At the r²SCAN+D3(BJ) level, Ca2HFCl2 (space group P-4m2) shows an atomic volume of 17 Å³/atom. At the PET-MAD-S 1.6 (machine-learned potential) level, TiSbTe (space group Immm) shows a heat of formation of -0.6 eV/atom. According to HSE06 hybrid DFT, AlMg2SbO6 (space group R3) has a m_h* (harmonic average over directions) of 1.846 mₑ. At the r2SCAN meta-GGA level, the (010) surface of InGaPSb (space group Cm) (10.6 Å film) shows an ionization energy of 5.1 eV. According to r2SCAN meta-GGA, the (101̄0) face of hexagonal Mg₃Y₃AgZn₂ (space group P6̄2m) (12.9 Å thin film) has a DOS near E_F (about ±0.2 eV) of 0.950 states/eV per atom. According to vdW-DF3-opt2, neutral interstitial nitrogen (Nᵢ) in orthorhombic Ta₆NbN₇ (space group Amm2) (28-atom simulation cell, with respect to the elemental phases) (remark: doubtful: it includes the strain energy of another functional's geometry) has a defect formation energy of 4.9 eV. At the rMS-RPBEl level, monoclinic BAl₃N₂As₂ (space group Cm) shows a DOS near E_F (about ±0.4 eV) of 0.039 states/eV per atom. At the HSE06 hybrid DFT level, the neutral titanium vacancy (V_Ti) (site 3 of 3) in tetragonal ordered Zr₀.₂₅Ti₀.₇₅Fe (space group P4/mmm) (supercell size: 32 atoms) (remark: doubtful) shows a DOS near E_F (about ±0.4 eV) of 0.266 states/eV per atom. At the r2SCAN meta-GGA level, copper replacing zinc (Cu_Zn) in monoclinic BaZnSn₂ (space group C2/c) (1-in-8 replacement) shows a unit-cell edge length a of 4.997 Å, a cell length b of 19.43 Å, a lattice parameter c of 4.753 Å, an average of the 5 shortest interatomic distances from the doping site of 2.694 Å and a volume change per atom of -0.966 %. At the LDA (VWN) level, the (101̄1) face of rhombohedral Fe₂CoNi₂ (space group R3̄m) (8.5 Å thin film) shows a spin polarisation near the Fermi level of -60.25 % and a maximum local spin moment of 2.792 μ_B. At the GGA-PBEsol level, S substituting for O (site 4 of 4) in Zn3Ta2O8 (space group C2/c) (1 in 16) shows a ΔE_sub of 2.8 eV. According to GGA-PBEsol, the (110) face of orthorhombic Fe₂CoNi (space group Pmmm) (4.0 Å thin film) has a calculated E_gap of 0.0 eV. According to HSE06 hybrid DFT, the (110) face of tetragonal Co₄Pt₅Ni (space group P4/mmm) (7.5 Å thin film) (remark: doubtful: the cells may be in different spin or electronic states, so their differences needn't come from the stated change) has a work function φ of 4.8 eV. At the GGA-PBEsol level, the (112̄0) face of trigonal IrRhCoCu (space group P3m1) (6.6 Å thin film) shows a work function φ of 4.7 eV. According to r²SCAN+rVV10, the (101) surface of Co4Pt5Cu (space group P4/mmm) (10.6 Å film) has a calculated E_gap of 0.0 eV. According to PET-OMat-S+D3(BJ) (machine-learned potential), Zn substituting for Zr in Ruddlesden-Popper Ba2ZrO4 (space group I4/mmm) (1 in 5) has a ΔE_sub of 9.4 eV. At the HSE06 hybrid DFT level, tetragonal Zr₂ZnPd₈Ag (space group I4mm) (far configuration) (remark: doubtful: it includes the strain energy of another functional's geometry) shows an energy of the pair relative to the two isolated defects of -0.985 eV. According to HSE06 hybrid DFT, rhombohedral Mn₂FeTaO₆ (space group R3) has a calculated width of the largest electronic gap close to E_F of 2.459 eV, a calculated ε(lowest unoccupied) − ε(highest occupied) of 2.459 eV and a maximum local spin moment of 4.346 μ_B. At the GGA-PBEsol level, the (100) surface of EuI2 (space group Pnma) (12.1 Å film) shows an ionization energy of 3.8 eV. At the r2SCAN meta-GGA level, the (010) face of monoclinic Ca₂Zn₃In (space group Cm) (6.8 Å thin film) shows a DOS near E_F (about ±0.2 eV) of 0.512 states/eV per atom. At the Hartree-Fock level, zirconium replacing aluminum (Zr_Al) in monoclinic AlNbO₄ (space group C2/m) (1-in-6 replacement) (remark: doubtful) shows a calculated width of the largest electronic gap close to E_F of 9.691 eV. At the GGA-PBEsol level, rhombohedral Mg₂LaCo₉ (space group R3̄m) shows a unit-cell edge length a of 4.854 Å and a lattice parameter c of 23.40 Å. According to GGA-PBEsol, the neutral nitrogen vacancy (V_N) in triclinic Hf₄NO (space group P1̄) (supercell size: 36 atoms) has a DOS near E_F (about ±0.4 eV) of 0.491 states/eV per atom. At the GGA-PBEsol level, the (112̄0) face of trigonal Mn₂Fe₅Co (space group P3m1) (6.1 Å thin film) (remark: doubtful) shows a surface energy γ of 3.4 J/m^2. According to MACE-MPA-0 (machine-learned potential), a neutral titanium-on-zirconium antisite defect (Ti_Zr) in tetragonal CrTi₂ZrN₄ (space group P4/mmm) (32-atom simulation cell, with respect to the elemental phases) has a defect formation energy of -0.5 eV. According to r2SCAN meta-GGA, the (100) surface of NiFe (space group P4/nmm) (6.1 Å film) (remark: doubtful: it includes the strain energy of another functional's geometry) has a surface energy γ of 2.5 J/m^2. According to optB88-vdW, a neutral iodine-on-tellurium antisite defect (I_Te) in monoclinic BaTeI (space group C2/m) (30-atom simulation cell, with respect to the elemental phases) (remark: doubtful: it includes the strain energy of another functional's geometry) has a defect formation energy of -0.8 eV. At the r2SCAN meta-GGA level, zirconium replacing scandium (Zr_Sc) (5-fold site) in monoclinic Sc₈Ru₂Al (space group Cm) (1-in-24 replacement) shows a unit-cell edge length a of 8.053 Å, a cell length b of 14.73 Å, a lattice parameter c of 4.848 Å, an average of the 5 shortest interatomic distances from the doping site of 3.019 Å and a volume change per atom of -0.007 %. According to GGA-PBEsol, the (101) face of tetragonal HfTi₂Si₂ (space group P4/mbm) (6.0 Å thin film) has a work function φ of 3.7 eV. According to r2SCAN meta-GGA, a (100)-oriented film of HfRhSi (around 13 angstroms thick, outermost hafnium swapped out for zirconium) has a work function φ of 2.6 eV. At the vdW-DF level, Ir substituting for Rh (site 1 of 5) in Rh12CoNi3 (space group P4/mmm) (8.33% Ir) shows a DOS near E_F (about ±0.4 eV) of 1.481 states/eV per atom, a spin polarisation near the Fermi level of -3.11 % and a maximum local spin moment of 1.616 μ_B. At the r²SCAN+D3(BJ)-ATM level, monoclinic ScCu₂O₄ (space group C2/c) (remark: doubtful: the cells may differ in a second way, such as a distortion that only some of them made, so their differences needn't come from the stated change) shows a DOS near E_F (about ±0.4 eV) of 0.254 states/eV per atom.